Relaxed structures from a DFT study of the etch step *AsH + HI(g) → I (on 2 Ga) + *AsH-H (HI splitting its H-I bond) on GaAs(100)-(2×2), ending in As dimers with one H each

They can include metastable forms and reference structures, such as a clean host or a free molecule. Learned potentials proposed many of the starting structures, and made any amorphous part.

A slab (As40Ga32H9I), relaxed in r2SCAN+rVV10 with the first 36 atoms held:
82
Lattice="11.2952 0 0 0 11.2952 0 0 0 30" pbc="T T F"
H 3.93 3.989 6
H 10.189 4.482 6
H 9.578 9.637 6
H 4.541 10.13 6
As 6.582 0.918 7.049
As 1.889 1.906 7.049
As 0.935 6.565 7.049
As 7.537 7.554 7.049
As 3.645 3.647 7.444
As 10.473 4.824 7.444
As 9.293 9.295 7.444
As 4.826 10.472 7.444
Ga 2.819 0.202 8.573
Ga 5.653 2.621 8.573
Ga 0.199 2.83 8.589
Ga 2.625 5.642 8.589
Ga 8.466 5.85 8.573
Ga 0.005 8.269 8.573
Ga 5.847 8.477 8.589
Ga 8.273 11.289 8.589
As 9.883 1.412 9.899
As 7.059 4.236 9.864
As 4.236 7.059 9.899
As 1.412 9.883 9.864
As 4.236 1.412 10.125
As 9.883 7.059 10.125
As 1.412 4.236 10.158
As 7.059 9.883 10.158
Ga 0 0 11.434
Ga 5.648 0 11.434
Ga 2.824 2.824 11.434
Ga 8.471 2.824 11.434
Ga 0 5.648 11.434
Ga 5.648 5.648 11.434
Ga 2.824 8.471 11.434
Ga 8.471 8.471 11.434
As 1.454 1.362 12.849
As 4.288 4.193 12.839
As 9.828 4.28 12.839
As 9.934 9.84 12.839
As 4.186 9.925 12.841
As 7.018 1.462 12.853
As 7.099 7.011 12.852
As 1.372 7.109 12.854
Ga 8.493 0.003 14.113
Ga 11.275 2.822 14.107
Ga 2.851 5.654 14.116
Ga 5.623 8.465 14.118
Ga 5.656 2.854 14.401
Ga 8.461 5.622 14.401
Ga 11.294 8.494 14.4
Ga 2.822 11.271 14.397
As 1.411 4.237 15.434
As 7.062 9.881 15.444
As 9.889 1.411 15.472
As 4.247 7.049 15.489
As 4.232 1.422 15.863
As 7.055 4.242 15.915
As 9.876 7.057 15.867
As 1.413 9.882 15.898
Ga 11.277 0.244 17.09
Ga 8.525 2.606 17.086
Ga 2.585 2.869 17.069
Ga 0.232 5.611 17.062
Ga 5.611 5.877 17.14
Ga 2.848 8.226 17.089
Ga 8.223 8.494 17.077
Ga 5.853 11.246 17.054
As 10.498 3.638 18.227
As 3.613 4.836 18.237
As 4.818 9.295 18.222
As 9.309 10.454 18.216
As 7.561 0.893 18.567
As 0.941 1.905 18.623
As 1.873 6.571 18.619
As 6.564 7.571 18.65
H 10.182 3.98 19.662
H 3.901 4.489 19.676
H 4.499 9.662 19.653
H 9.608 10.132 19.662
H 7.303 2.521 20.024
I 7.024 4.103 20.526

A slab (As40Ga32H9I), relaxed in r2SCAN+rVV10 with the first 36 atoms held:
82
Lattice="11.2952 0 0 0 11.2952 0 0 0 30" pbc="T T F"
H 3.93 3.989 6
H 10.189 4.482 6
H 9.578 9.637 6
H 4.541 10.13 6
As 6.582 0.918 7.049
As 1.889 1.906 7.049
As 0.935 6.565 7.049
As 7.537 7.554 7.049
As 3.645 3.647 7.444
As 10.473 4.824 7.444
As 9.293 9.295 7.444
As 4.826 10.472 7.444
Ga 2.819 0.202 8.573
Ga 5.653 2.621 8.573
Ga 0.199 2.83 8.589
Ga 2.625 5.642 8.589
Ga 8.466 5.85 8.573
Ga 0.005 8.269 8.573
Ga 5.847 8.477 8.589
Ga 8.273 11.289 8.589
As 9.883 1.412 9.899
As 7.059 4.236 9.864
As 4.236 7.059 9.899
As 1.412 9.883 9.864
As 4.236 1.412 10.125
As 9.883 7.059 10.125
As 1.412 4.236 10.158
As 7.059 9.883 10.158
Ga 0 0 11.434
Ga 5.648 0 11.434
Ga 2.824 2.824 11.434
Ga 8.471 2.824 11.434
Ga 0 5.648 11.434
Ga 5.648 5.648 11.434
Ga 2.824 8.471 11.434
Ga 8.471 8.471 11.434
As 4.287 4.193 12.84
As 9.832 4.279 12.84
As 9.934 9.84 12.838
As 4.184 9.928 12.839
As 1.453 1.361 12.852
As 7.017 1.464 12.851
As 7.1 7.009 12.852
As 1.37 7.11 12.85
Ga 8.494 0.005 14.108
Ga 11.273 2.822 14.114
Ga 2.844 5.649 14.11
Ga 5.623 8.466 14.114
Ga 5.649 2.849 14.402
Ga 8.467 5.623 14.402
Ga 0.006 8.499 14.399
Ga 2.822 11.27 14.403
As 1.412 4.236 15.439
As 7.056 9.889 15.435
As 9.882 1.412 15.477
As 4.229 7.06 15.477
As 4.236 1.413 15.871
As 7.06 4.233 15.908
As 9.892 7.056 15.864
As 1.413 9.883 15.909
Ga 8.268 8.532 17.046
Ga 11.27 0.246 17.097
Ga 8.506 2.583 17.104
Ga 2.584 2.861 17.071
Ga 0.249 5.615 17.074
Ga 5.593 5.866 17.091
Ga 2.849 8.225 17.107
Ga 5.891 11.266 17.073
As 10.485 3.646 18.22
As 3.63 4.822 18.235
As 4.827 9.301 18.216
As 9.292 10.485 18.223
As 7.544 0.913 18.635
As 0.931 1.915 18.629
As 1.894 6.559 18.642
As 6.576 7.574 18.564
H 10.162 3.991 19.656
H 3.963 4.487 19.67
H 4.529 9.601 19.668
H 9.603 10.115 19.654
H 5.707 7.162 20.59
I 4.721 6.913 21.918

A slab (As40Ga32H9I), relaxed in r2SCAN+rVV10 with the first 36 atoms held:
82
Lattice="11.2952 0 0 0 11.2952 0 0 0 30" pbc="T T F"
H 3.93 3.989 6
H 10.189 4.482 6
H 9.578 9.637 6
H 4.541 10.13 6
As 6.582 0.918 7.049
As 1.889 1.906 7.049
As 0.935 6.565 7.049
As 7.537 7.554 7.049
As 3.645 3.647 7.444
As 10.473 4.824 7.444
As 9.293 9.295 7.444
As 4.826 10.472 7.444
Ga 2.819 0.202 8.573
Ga 5.653 2.621 8.573
Ga 0.199 2.83 8.589
Ga 2.625 5.642 8.589
Ga 8.466 5.85 8.573
Ga 0.005 8.269 8.573
Ga 5.847 8.477 8.589
Ga 8.273 11.289 8.589
As 9.883 1.412 9.899
As 7.059 4.236 9.864
As 4.236 7.059 9.899
As 1.412 9.883 9.864
As 4.236 1.412 10.125
As 9.883 7.059 10.125
As 1.412 4.236 10.158
As 7.059 9.883 10.158
Ga 0 0 11.434
Ga 5.648 0 11.434
Ga 2.824 2.824 11.434
Ga 8.471 2.824 11.434
Ga 0 5.648 11.434
Ga 5.648 5.648 11.434
Ga 2.824 8.471 11.434
Ga 8.471 8.471 11.434
As 4.29 4.192 12.839
As 9.829 4.28 12.839
As 9.935 9.84 12.838
As 4.184 9.927 12.838
As 1.453 1.363 12.852
As 7.018 1.464 12.853
As 7.101 7.008 12.853
As 1.371 7.109 12.852
Ga 8.493 0.003 14.11
Ga 11.272 2.823 14.111
Ga 2.847 5.65 14.112
Ga 5.625 8.468 14.111
Ga 5.651 2.851 14.405
Ga 8.468 5.622 14.406
Ga 0.001 8.495 14.4
Ga 2.823 11.272 14.399
As 1.412 4.236 15.437
As 7.06 9.883 15.435
As 9.885 1.41 15.475
As 4.235 7.059 15.477
As 4.237 1.414 15.867
As 7.059 4.236 15.921
As 9.881 7.058 15.868
As 1.412 9.883 15.9
Ga 11.268 0.238 17.095
Ga 8.513 2.574 17.105
Ga 2.586 2.861 17.066
Ga 0.238 5.611 17.067
Ga 5.608 5.898 17.111
Ga 2.852 8.233 17.095
Ga 8.227 8.502 17.065
Ga 5.89 11.264 17.063
As 10.492 3.64 18.224
As 3.627 4.831 18.225
As 4.824 9.306 18.208
As 9.294 10.461 18.208
As 7.552 0.893 18.63
As 0.936 1.906 18.623
As 1.888 6.565 18.623
As 6.566 7.579 18.634
H 7.058 4.111 19.327
H 4.505 9.658 19.643
H 9.612 10.113 19.644
H 10.178 3.983 19.661
H 3.939 4.485 19.662
I 7.07 4.263 20.94

A slab (As40Ga32H9I), relaxed in r2SCAN+rVV10 with the first 36 atoms held:
82
Lattice="11.2952 0 0 0 11.2952 0 0 0 30" pbc="T T F"
H 3.93 3.989 6
H 10.189 4.482 6
H 9.578 9.637 6
H 4.541 10.13 6
As 6.582 0.918 7.049
As 1.889 1.906 7.049
As 0.935 6.565 7.049
As 7.537 7.554 7.049
As 3.645 3.647 7.444
As 10.473 4.824 7.444
As 9.293 9.295 7.444
As 4.826 10.472 7.444
Ga 2.819 0.202 8.573
Ga 5.653 2.621 8.573
Ga 0.199 2.83 8.589
Ga 2.625 5.642 8.589
Ga 8.466 5.85 8.573
Ga 0.005 8.269 8.573
Ga 5.847 8.477 8.589
Ga 8.273 11.289 8.589
As 9.883 1.412 9.899
As 7.059 4.236 9.864
As 4.236 7.059 9.899
As 1.412 9.883 9.864
As 4.236 1.412 10.125
As 9.883 7.059 10.125
As 1.412 4.236 10.158
As 7.059 9.883 10.158
Ga 0 0 11.434
Ga 5.648 0 11.434
Ga 2.824 2.824 11.434
Ga 8.471 2.824 11.434
Ga 0 5.648 11.434
Ga 5.648 5.648 11.434
Ga 2.824 8.471 11.434
Ga 8.471 8.471 11.434
As 7.021 1.459 12.847
As 4.283 4.197 12.848
As 9.863 4.266 12.834
As 9.935 9.84 12.837
As 4.197 9.896 12.835
As 1.44 1.398 12.854
As 7.064 7.024 12.854
As 1.374 7.107 12.858
Ga 8.494 0.003 14.111
Ga 2.845 5.652 14.134
Ga 0.017 2.871 14.187
Ga 5.575 8.429 14.189
Ga 8.476 5.63 14.322
Ga 2.814 11.264 14.325
Ga 5.655 2.843 14.391
Ga 0.001 8.5 14.4
As 7.053 9.874 15.438
As 9.893 1.417 15.477
As 1.447 4.313 15.571
As 4.159 7.024 15.607
As 4.247 1.345 15.801
As 7.129 4.225 15.836
As 9.844 7.043 15.804
As 1.433 9.921 15.846
Ga 2.607 2.732 17.012
Ga 5.746 5.87 17.037
Ga 8.247 8.496 17.046
Ga 11.275 0.224 17.077
Ga 8.521 2.58 17.099
Ga 5.888 11.24 17.072
Ga 0.164 5.696 17.165
Ga 2.77 8.294 17.201
As 9.3 10.459 18.206
As 10.502 3.642 18.256
As 4.836 9.268 18.255
As 7.551 0.903 18.622
As 0.947 1.897 18.622
I 4.334 4.132 18.624
As 0.971 7.473 18.62
As 6.594 7.54 18.622
H 9.622 10.107 19.638
H 10.172 3.924 19.704
H 4.584 9.626 19.702
H 1.477 5.045 20.338
As 2.116 6.413 20.517
H 0.995 6.854 21.452

A slab (As40Ga32H9I), relaxed in r2SCAN+rVV10 with the first 36 atoms held:
82
Lattice="11.2952 0 0 0 11.2952 0 0 0 30" pbc="T T F"
H 3.93 3.989 6
H 10.189 4.482 6
H 9.578 9.637 6
H 4.541 10.13 6
As 6.582 0.918 7.049
As 1.889 1.906 7.049
As 0.935 6.565 7.049
As 7.537 7.554 7.049
As 3.645 3.647 7.444
As 10.473 4.824 7.444
As 9.293 9.295 7.444
As 4.826 10.472 7.444
Ga 2.819 0.202 8.573
Ga 5.653 2.621 8.573
Ga 0.199 2.83 8.589
Ga 2.625 5.642 8.589
Ga 8.466 5.85 8.573
Ga 0.005 8.269 8.573
Ga 5.847 8.477 8.589
Ga 8.273 11.289 8.589
As 9.883 1.412 9.899
As 7.059 4.236 9.864
As 4.236 7.059 9.899
As 1.412 9.883 9.864
As 4.236 1.412 10.125
As 9.883 7.059 10.125
As 1.412 4.236 10.158
As 7.059 9.883 10.158
Ga 0 0 11.434
Ga 5.648 0 11.434
Ga 2.824 2.824 11.434
Ga 8.471 2.824 11.434
Ga 0 5.648 11.434
Ga 5.648 5.648 11.434
Ga 2.824 8.471 11.434
Ga 8.471 8.471 11.434
As 7.021 1.46 12.847
As 4.282 4.198 12.849
As 9.864 4.266 12.834
As 9.935 9.84 12.837
As 4.197 9.895 12.835
As 1.439 1.4 12.853
As 7.063 7.024 12.855
As 1.373 7.107 12.858
Ga 8.494 0.003 14.11
Ga 2.844 5.652 14.135
Ga 0.017 2.872 14.189
Ga 5.573 8.428 14.191
Ga 8.477 5.629 14.321
Ga 2.815 11.266 14.32
Ga 5.656 2.844 14.391
Ga 0.001 8.499 14.401
As 7.054 9.873 15.438
As 9.892 1.417 15.476
As 1.448 4.313 15.574
As 4.156 7.021 15.611
As 4.247 1.345 15.798
As 7.13 4.226 15.835
As 9.844 7.039 15.805
As 1.435 9.925 15.841
Ga 2.61 2.732 17.013
Ga 5.741 5.862 17.041
Ga 8.249 8.495 17.045
Ga 11.275 0.224 17.075
Ga 8.521 2.58 17.099
Ga 5.89 11.243 17.068
Ga 0.17 5.7 17.17
Ga 2.769 8.301 17.199
As 9.3 10.458 18.205
As 10.504 3.641 18.255
As 4.838 9.27 18.253
As 7.551 0.903 18.621
As 0.949 1.894 18.62
I 4.341 4.119 18.623
As 0.924 7.532 18.594
As 6.593 7.539 18.62
H 9.623 10.106 19.637
H 10.17 3.918 19.703
H 4.587 9.631 19.7
As 1.981 6.48 20.546
H 0.615 6.222 21.17
H 2.053 7.832 21.245

A slab (As40Ga32H9I), relaxed in r2SCAN+rVV10 with the first 36 atoms held:
82
Lattice="11.2952 0 0 0 11.2952 0 0 0 30" pbc="T T F"
H 3.93 3.989 6
H 10.189 4.482 6
H 9.578 9.637 6
H 4.541 10.13 6
As 6.582 0.918 7.049
As 1.889 1.906 7.049
As 0.935 6.565 7.049
As 7.537 7.554 7.049
As 3.645 3.647 7.444
As 10.473 4.824 7.444
As 9.293 9.295 7.444
As 4.826 10.472 7.444
Ga 2.819 0.202 8.573
Ga 5.653 2.621 8.573
Ga 0.199 2.83 8.589
Ga 2.625 5.642 8.589
Ga 8.466 5.85 8.573
Ga 0.005 8.269 8.573
Ga 5.847 8.477 8.589
Ga 8.273 11.289 8.589
As 9.883 1.412 9.899
As 7.059 4.236 9.864
As 4.236 7.059 9.899
As 1.412 9.883 9.864
As 4.236 1.412 10.125
As 9.883 7.059 10.125
As 1.412 4.236 10.158
As 7.059 9.883 10.158
Ga 0 0 11.434
Ga 5.648 0 11.434
Ga 2.824 2.824 11.434
Ga 8.471 2.824 11.434
Ga 0 5.648 11.434
Ga 5.648 5.648 11.434
Ga 2.824 8.471 11.434
Ga 8.471 8.471 11.434
As 7.02 1.461 12.846
As 4.281 4.199 12.85
As 9.867 4.266 12.834
As 9.933 9.842 12.836
As 4.197 9.894 12.834
As 1.437 1.4 12.853
As 7.062 7.025 12.854
As 1.373 7.107 12.859
Ga 8.493 0.004 14.11
Ga 2.844 5.652 14.136
Ga 0.019 2.874 14.192
Ga 5.571 8.427 14.194
Ga 8.478 5.631 14.316
Ga 2.814 11.265 14.318
Ga 5.655 2.846 14.39
Ga 0 8.502 14.399
As 7.051 9.874 15.438
As 9.893 1.418 15.477
As 1.45 4.315 15.58
As 4.156 7.018 15.618
As 4.245 1.342 15.794
As 7.134 4.228 15.83
As 9.841 7.044 15.8
As 1.433 9.927 15.841
Ga 2.611 2.728 17.014
Ga 5.748 5.861 17.041
Ga 8.248 8.499 17.044
Ga 11.273 0.225 17.076
Ga 8.52 2.584 17.099
Ga 5.888 11.244 17.067
Ga 0.163 5.707 17.165
Ga 2.765 8.302 17.2
As 9.298 10.462 18.205
As 10.505 3.645 18.255
As 4.833 9.272 18.256
As 7.548 0.906 18.621
As 0.948 1.899 18.621
I 4.399 4.065 18.619
As 0.923 7.53 18.596
As 6.591 7.543 18.619
H 9.622 10.106 19.635
H 10.17 3.926 19.703
H 4.578 9.627 19.703
H 1.806 5.095 20.19
H 3.32 6.655 20.247
As 1.858 6.544 20.648
